Calculated properties

[GGA-PBEsol] V6WO12 (#148): density of states within about 0.4 eV of the Fermi level = 0.596 states/eV per atom, spin polarisation near the Fermi level = 81.55 %, largest spin moment on one atom = 1.524 μB
[r²SCAN] FeGa5 (I4/mcm): lattice constant a = 6.331 Å, lattice constant c = 9.557 Å
[r2SCAN+D4] GaAl4P2As3 (#160), neutral As monovacancy (site 3 of 3), 70-atom supercell, elemental reference states (remark: doubtful): formation energy = 4.0 eV
[r2SCAN+SOC] Ca3Au8Sn3 (#2): density of states within about 0.4 eV of the Fermi level = 0.366 states/eV per atom
[r²SCAN] RhPtGe (F-43m): lattice constant a = 5.753 Å, density = 12.93 g/cm³, mean distance to the nearest neighbour = 2.491 Å, shortest distance between two atoms = 2.491 Å
[GGA-PBEsol] Mo5Ir4Rh(110) surface (#123), 3.9 Å slab: calculated band gap = 0.0 eV
[r2SCAN+SOC] ZrTi3Pt4Si4 (#6), neutral Ti monovacancy (site 2 of 3), 24-atom supercell, elemental reference states (remark: doubtful: it includes the strain energy of another functional's geometry): formation energy = 3.1 eV
[rMS-RPBEl] ZnHfO3 (#148): calculated band gap = 4.1 eV
[r²SCAN] Ir7Pt (#225), neutral interstitial O atom, supercell size: 32 atoms, chemical potential limit: Pt-rich: formation energy = 2.6 eV
[MEAM (force field)] FePd4 (#87): shear modulus (Hill average) = 45.38 GPa, Young's modulus (Hill average) = 125.4 GPa, elastic constant C11 = 223.0 GPa, elastic constant C12 = 143.2 GPa, elastic constant C13 = 161.2 GPa, elastic constant C33 = 213.5 GPa
[revTPSS] MnSn4Te5 (#79): magnetic moment = 0.5 μB per atom
[r²SCAN] MgLaZn (#157), Ga at the Zn position (next to 6 La and 3 Mg), 1 in every 9 substituted: lattice constant a = 7.480 Å, lattice constant c = 4.698 Å, mean distance from the doped site to its 9 nearest neighbours = 3.131 Å, change in volume per atom = 0.189 %
[r²SCAN] V2CuAl (#123), neutral Al antisite on the Cu site, 32-site supercell: mean outward shift of the defect site's first shell of neighbours = 0.022 Å, largest shift of a host atom = 0.086 Å
[HSE12] cesium dibromoiodate(I) (CsIBr2) (#166), (10-10) face, 7.4 Å slab: calculated smallest direct gap = 3.312 eV
[MACE-MPA-0 (machine-learned potential)] SrCa2Ga2 (#127) (remark: doubtful: it relaxed to a cell whose proportions differ from the given one's by over 8%): lowest optical phonon at the zone centre (negative if imaginary) = 51.00 cm⁻¹
[vdW-DF2] BaCoO2 (#152): largest spin moment on one atom = 2.410 μB
[HISS] Ca6AuSb2 (P-62m): calculated band gap = 0.0 eV
[HSE12] TiNi2Cu(110) surface (#123), 4.3 Å slab: density of states within about 0.2 eV of the Fermi level = 0.308 states/eV per atom
[r²SCAN] Cd4Au4InSn3 (#215): volume = 23 Å³ per atom
[optB88-vdW] Zr6InBi (Pm-3): density of states within about 0.4 eV of the Fermi level = 1.285 states/eV per atom
[vdW-DF2] VCr2Pt8(001) surface (#71), 17.3 Å slab: magnetic moment = 0.5 μB per atom
[r²SCAN] InGaSSe(100) surface (#31), 3.9 Å slab: calculated band gap = 1.6 eV
[HSE] InGa3As4 (P3m1), neutral Ga vacancy (site 2 of 3), 32-atom cell: calculated widest gap near the Fermi level = 0.564 eV, calculated gap between filled and empty levels = 0.000 eV; vs measured: In0.25Ga0.75As (alloy, F-43m): band gap = 1.18 eV (film, strained on GaAs, optical measurement)
[r²SCAN] MgZrRh(100) surface (#129), 16.2 Å slab: density of states within about 0.2 eV of the Fermi level = 0.606 states/eV per atom
[GGA-PBEsol] Zr6GaBi2 (#189): calculated band gap = 0.0 eV
[GGA-PBEsol] Ti2Ta2Ru3Cu(11-20) surface (#160), 4.4 Å slab: density of states within about 0.2 eV of the Fermi level = 0.988 states/eV per atom
[GGA-PBEsol] NbPtGe(010) surface (#62), 7.9 Å slab: work function = 4.7 eV
[HSE] Mn5Si3-type Y5Si3, Ta at the Y position (15-fold site), 1 in every 20 substituted: substitution energy = 2.1 eV
[r²SCAN] YRu4Sn6 (I-42m): density of states within about 0.4 eV of the Fermi level = 0.552 states/eV per atom
[GGA-PBEsol] Rh2Ni (P-3m1), (10-10) surface, 9.1 Å film: work function = 5.0 eV
[r²SCAN] WAlO4 (#65), Te at the W position, 1 in every 4 substituted: lattice constant a = 6.358 Å, lattice constant b = 6.563 Å, lattice constant c = 2.943 Å, mean distance from the doped site to its 6 nearest neighbours = 2.061 Å, change in volume per atom = 2.990 %
[HSE] Hg3ZnSe2Te2 (#6), S at the Te position (next to 4 Hg), 1 in every 8 substituted (remark: doubtful: it includes the strain energy of another functional's geometry): substitution energy = -0.1 eV